Computed values

Compound & Symmetry & Functional & Remark & Result \\
\hline
ordered InSe0.5S0.5 & R3m, #160 & PET-MAD-S 1.6+D3(BJ) (machine-learned potential) & without LO-TO splitting & ω_max(Γ) 279 1/cm \\
ZrGe2Si3N8 & Pm & DFT-LDA & - & volume 11.8 Å³/atom \\